When the reaction 1/2 O2(g) → O(surface) on Ge(111), with one H on each top Ge atom, after adsorbing 0.8 O per nm² (1.25 nm² cell) is calculated with rev-vdW-DF2//r²SCAN+rVV10 (remark: r2SCAN+rVV10 missed its lab check on metals), the mean reaction energy (from zero up to this coverage) is -2.49 eV.
We ran rev-vdW-DF2//r²SCAN+rVV10 on the reaction H(g) → H(surface) on initially bare Nb(110), after adsorbing 9.8 H per nm² (0.92 nm² cell) (remark: r2SCAN+rVV10 missed its lab check) and found that its mean reaction energy (from zero up to this coverage) is -3.36 eV.
We ran RPBE//r²SCAN+rVV10 on the reaction OH(surface) + 1/2 F2(g) → F(surface) + 1/2 O2(g) + 1/2 H2(g) on GaN(10-10), with one OH on each top Ga and one H on each top N, after replacing 2.0 OH per nm² by F (0.99 nm² cell) (remark: not checked against measurements) and found that its mean reaction energy (from zero up to this coverage) is -0.66 eV.
We ran RPA@PBEsol//r²SCAN+rVV10 on the reaction 1/2 H2(g) → H(surface) on 4H-SiC(000-1), with one H on each top C atom, after adsorbing 4.1 H per nm² (0.98 nm² cell) (remark: r2SCAN+rVV10 missed its lab check on metals; a rebuilt layer, which a real surface needn't reach; on the hexagonally stacked one of this polytype's two terraces) and found that its mean reaction energy (from zero up to this coverage) is 0.41 eV.